Calculated properties

We ran RPBE ΔSCF on r²SCAN+rVV10 geometries on an N atom (in C2H6N; bonded to 2 C, and to Al of the surface) of reacted Sn(NMe2)4 (split into C6H18N3Sn (on Al) and C2H6N (on Al)) on bare (111)-oriented aluminum surface (adsorbate coverage of 0.91 per nm²) (remark: its lab check passed, but had no case like this; other products may be lower) and found that its BE(N 1s) relative to the Fermi edge with single-line experimental calibration is 397.55 eV. We ran DD-r²SCAN on N on O's site in rhombohedral LaAlO3 in R-3c (net spin 1 μB at charge +2 and 2 μB at charge +1, in a metastable form at charge +1) (remark: one charge is never the lowest (negative U); such values missed their lab check) and found that its vertical photoionization energy for electron emission from charge state +1 is 2.69 eV and its vertical PL energy, valence band hole captured by the defect at q = +1 is 3.56 eV. When an O atom (bonded to 1 In, 1 Ga and 1 Zn; 3.37 Å from the defect) at an O vacancy (charge +2; the missing O was bonded to 1 Ga and 2 Zn; nearest metals Zn at 2.4 Å, Zn at 2.5 Å, Ga at 3.0 Å, Zn at 3.1 Å and Ga at 3.3 Å) in amorphous In-Ga-Zn oxide (In:Ga:Zn = 1:1:2) is calculated with r2SCAN (remark: not checked against measurements; a learned potential made the glass; without the cell's charged background, about 0.2 eV higher per unit of positive charge; with the core hole its sign may differ), the initial-state chemical shift of the O 1s binding energy from its mean in the defect-free film is -0.15 eV and the initial-state O 1s core-level binding energy shift relative to the same atom in the defect-free structure is -0.37 eV. When an O atom (bonded to 4 Zn; 2.80 Å from the defect) at an O vacancy with one H 2.4 Å away (charge -1; as H on metal; the missing O was bonded to 4 Zn; the metals nearest to the vacant site are Zn at 1.6 Å, Zn at 1.6 Å, Zn at 1.8 Å, Zn at 2.3 Å and Zn at 3.2 Å) in a-GaZnO (Ga:Zn = 1:5) is calculated with r2SCAN (remark: such values missed their lab check; a learned potential made the glass; the structure isn't a minimum in HSE06; it may ionize in a larger cell; metals trap two of the electrons, and in HSE06 such forms are almost never as stable as charge +1), the electric quadrupole coupling constant C_Q of the O-17 nucleus is -2.29 MHz and the η (EFG) is 0.52. We ran HSE06 on r²SCAN geometries on a Zn atom (neighbours O at 1.94, 1.94 and 2.03 Å; H at 1.62 Å; nearest metal Ga at 2.84 Å; 1.62 Å from the defect) at an O vacancy holding one H (charge -1; as H on metal; the missing O was bonded to 3 In; nearest metals In at 1.7 Å, In at 1.7 Å, In at 2.2 Å, Zn at 3.1 Å and Zn at 3.3 Å) in low-density amorphous structure of InGaZnO$_{4}$ at 4.75 grams per cubic centimetre (remark: such values missed their lab check; a learned potential made the glass; it may ionize in a larger cell; metals trap two of the electrons, and in HSE06 such forms are almost never as stable as charge +1) and found that its ⁶⁷Zn quadrupole coupling constant (C_Q) is 18.7 MHz and its η (EFG) is 0.36. We ran rev-vdW-DF2 on C2H4 adsorbed on Al/Rh-terminated RhAl(110) precovered with 11.9 Al per nm² (1.01 nm² cell) and found that its nearest surface Al distance from adsorbate C is 2.02 Å, its carbon–hydrogen bond length in the adsorbate is 1.10 Å and its intra-adsorbate C–C bond length is 1.53 Å. When the reaction O-H* + SiH(NMe2)3 → O-SiH(NMe2)2* + HNMe2 (first ligand exchange) on germanium (100)-(2×1) surface passivated with one OH and one H per dimer, OH groups in a line on one side of the dimer row (1.28 nm² slab cell) is calculated with RPBE//r²SCAN+rVV10 (remark: not checked against measurements), the energy of adsorption before reaction, with negative values for bound states is 0.30 eV, the ΔE$_{rxn}$ from the separated reactants to the separated products is -0.43 eV, the reaction energy from separated reactants to separated products, best site found is -0.37 eV, the reaction energy excluding product desorption (separated reactants to adsorbed products) is 0.09 eV and the energy of desorption of the gaseous product is -0.52 eV. We ran r²SCAN+rVV10 on the band of the twist of SiH2 bonded to two Si (mixed with the wag of SiH2 bonded to two Si; rock of SiH3 bonded to Si; one mode per cell) at the reacting site after the step Si2H6(g) → Si2H5* + H* (at the two atoms of one dimer (bare Si and bare Si)) on clean Si$_{0.5}$Ge$_{0.5}$(001)-2×1 (lateral cell size 2.5 nm²) (remark: not checked against measurements; the product may have lower forms) and found that its infrared intensity per cell for polarization perpendicular to the surface is 6.8 km/mol. When the band of the rock of CH3 bonded to Si (mixed with the antisymmetric Si-C stretch of CH3 bonded to Si; the 2nd highest in wavenumber of 3 such; 2 modes per cell) at the reacting site before the step O-SiMe3* + Al2Me6 → O-Al2Me5* + SiMe4 (earlier: SiMe3(NMe2) binds at O-H and loses NMe2 as HNMe2) on OH-terminated α-cristobalite SiO$_{2}$(101) with 4.9 single Si-OH groups per nm² (lateral cell size 1.6 nm²) is calculated with PBEsol (remark: such values missed their lab check in r2SCAN+rVV10), the intensity-weighted average harmonic wavenumber is 741 cm⁻¹. We ran r2SCAN on an extra He atom in amorphous Ti35Al15N50 (in one cell, at the most stable site, with nearby atoms Al 2.43, Al 2.53, N 2.63, Ti 2.70, N 2.72, Al 2.73, N 2.75, Ti 3.40 Å away) (remark: a most stable site has a host atom moved to another place, and a lower one may have been missed; a learned potential made the glass) and found that its helium vibrational wavenumber in the fixed host (lowest of three modes) is 164 cm⁻¹, its second-highest of the three vibrational frequencies of He in the frozen host is 229 cm⁻¹ and its ω$_{max}$ of the three He vibrational modes in the frozen-host approximation is 412 cm⁻¹. We ran r²SCAN ΔSCF on an In atom (with a share of the trapped electrons; neighbours O at 2.10, 2.18 and 2.40 Å; H at 2.11 Å; nearest metal In at 2.82 Å; 1.4 Å from the defect) at an O vacancy with one H 2.6 Å away (charge -1; as H on metal; the missing O was bonded to 2 In and 1 Ga; the metals nearest to the vacant site are In at 1.4 Å, In at 1.9 Å, Ga at 2.2 Å, In at 3.4 Å and In at 3.4 Å) in amorphous In-Ga oxide (In:Ga = 2:1) (remark: not checked against measurements; a learned potential made the glass; metals trap two of the electrons, and in HSE06 such forms are almost never as stable as charge +1; without the cell's charged background, about 0.2 eV higher per unit of positive charge) and found that its In 3d BE shift vs. mean In BE of the defect-free film is -0.17 eV. We ran CCSD(T)//ωB97X-D3(BJ) on the gas-phase dissociative ionization e⁻ + YCl3(NCMe) → YCl3⁺ + MeCN + 2 e⁻ (NCMe: acetonitrile) (remark: not checked against measurements) and found that its thermodynamic energy threshold E$_{thr}$ at 0 K is 12.09 eV. When the reaction N-SiCl3* + NH2 → N-SiCl2(NH2)* + Cl (ligand's substitution by a radical; following N-H* + SiCl4 → N-SiCl3* + HCl; the grafted Si is bonded to one NH of the surface) on β-Si3N4(0001) with 6.0 NH2 and 6.0 NH per nm² (1.50 nm² cell) is calculated with transition-state theory on r²SCAN+rVV10 (remark: not checked against measurements; the products lie above the transition state), the log10(k/s⁻¹) from the start of the reaction path at 300 °C is 7.9 and the log10(k/s⁻¹) from the start of the reaction path at 400 °C is 8.4. When InN (P63mc) with Se on 6.25% of the N sites (2.0×10²¹ cm⁻³) (periodic array of neutral dopants, at the undoped r2SCAN lattice, no spin-orbit coupling) is calculated with HSE06 on r²SCAN geometries (remark: not checked against measurements), the host-core-aligned shift of the valence band maximum (VBM) with doping is -0.072 eV, the VBM spectral weight is 94 %, the Se-projected weight of the valence-band edge is 4.2 %, the ΔE$_{C}$ on doping (host-core aligned) is -0.200 eV, the CBM spectral weight is 94 % and the percentage contribution of selenium to the conduction band minimum (CBM) is 1.5 %. We ran optB88-vdW//rev-vdW-DF2 on adsorbed CHCHCHCC splitting into adsorbed CHCHCH and C2 on the η2-CuAl(001) slab (Al/Cu-terminated, axes b < c < a) (remark: the same calculation in rev-vdW-DF2 missed its lab check; the surface itself rearranges) and found that its forward activation barrier from the adsorbed reactant is 0.90 eV. We ran LAK + defect scattering theory on an added Al atom in NiAl in Pm-3m (having taken the site of one Ni, which it pushed off) (remark: not checked against measurements; a host atom left its site as it relaxed; may depend on the cell's size) and found that its dilute-limit defect resistivity per at.% is 12.2 μΩ cm per at.%. We ran HSE06 on a F–N defect pair (F$_{\mathrm{O}}$–N$_{\mathrm{O}}$) in cubic magnesium oxide (MgO) in Fm-3m (charge state +1, total spin 1/2, approximate point group C2) and found that its total spin population on the F atoms is 0.00 electrons, its total spin population on the Mg atoms is 0.07 electrons, its total spin population on the N atoms is 0.79 electrons and its total spin population on the O atoms is 0.15 electrons. When a Ga-on-P antisite (Ga$_{\mathrm{P}}$) in zinc blende gallium phosphide in F-43m (spin state with total moment 3 μB for defect charge +1 and 2 μB for defect charge 0) is calculated with DD-r²SCAN (remark: the spin is unsure; such values missed their lab check), the relaxation energy in charge state +1, from the equilibrium geometry of charge state 0 is 0.27 eV, the Huang-Rhys parameter for charge state +1, from the relaxed geometry of charge state 0 is 13, the effective vibrational energy ħΩ of the charge +1 state along the +1/0 configuration coordinate is 19 meV, the relaxation energy in charge state 0, from the equilibrium geometry of charge state +1 is 0.31 eV, the Huang-Rhys parameter for charge state 0, from the relaxed geometry of charge state +1 is 13 and the effective vibrational energy ħΩ of the charge 0 state along the +1/0 configuration coordinate is 23 meV. We ran PBEsol + non-self-consistent spin-orbit coupling on rescaled r²SCAN geometries on Pt2Si in I4/mmm (remark: not checked against measurements) and found that its bulk ballistic conductance per unit area along [11-1] at 300 K is 0.757 ×10¹⁵ S/m². We ran HSE06 on an Y–H defect pair (Y$_{\mathrm{Zr}}$–H$_{\mathrm{i}}$) in monoclinic zirconium dioxide in P2$_{1}$/c (charge state -1, total spin 1/2, approximate point group C1) (remark: this charge is never the stable one) and found that its total spin population on the H atoms is 0.01 electrons, its total spin population on the O atoms is 0.30 electrons, its total spin population on the Y atoms is 0.00 electrons and its total spin population on the Zr atoms is 0.69 electrons. When the band of the antisymmetric Hf-O stretch of O bonded to two Hf and Ru (mixed with the antisymmetric Hf-O stretch of O bonded to three Hf and Ru; Ru-C stretch of CH bonded to two C and Ru; one mode per cell) at the reacting site after the step O-H* + RuCp2 → O-Ru(C5H5)* + CpH on hydroxylated monoclinic HfO2(-111), with 2.3 terminal OH and 2.3 bridging OH per nm² (1.3 nm² cell) is calculated with r²SCAN+rVV10 (remark: not checked against measurements; the product may have lower forms; less sure, as it couples to atoms that were held), the infrared intensity per cell for polarization perpendicular to the surface is 4.7 km/mol. When a Si atom (bonded to 3 O and C) of intact adsorbed (3-aminopropyl)triethoxysilane on bare (110)-oriented molybdenum surface (adsorbate coverage of 0.65 per nm²) is calculated with r²SCAN on r²SCAN+rVV10 geometries, the Si Bader charge (ground state) is 2.96 e, the Bader atomic charge q(Si) in the core-hole final state, hole charge counted is 2.52 e and the adsorbate's uptake of Bader electrons in response to core ionisation (overstates the charge transfer) is 0.79. When Fe replacing Al (Fe$_{\mathrm{Al}}$) in cubic aluminum phosphide (neutral charge state, spin moment 5 μ$_{B}$, defect density 1×10²⁰ cm⁻³) is calculated with HSE06 (partly with r²SCAN force constants) + T-matrix and Boltzmann transport (remark: the same calculation in r2SCAN missed its lab check; leaves out scattering by the defect's spin or reorientation), the phonon heat conductivity at a temperature of 200 K is 93.8 W/(m·K), the phonon heat conductivity at a temperature of 400 K is 48.9 W/(m·K) and the phonon heat conductivity at a temperature of 600 K is 33.4 W/(m·K). We ran rev-vdW-DF2 on TaF$_{5}$ on Al-terminated Al$_{3}$Ta(110) with 17.2 H atoms per nm² preadsorbed (simulation cell of 1.4 nm² in the surface plane) (remark: this method missed its lab check on clean surfaces; the surface itself rearranges; the search may have missed a lower arrangement of the layer; may include a further rebuilding of the surface) and found that its energy of adsorption (negative = exothermic) is -1.33 eV.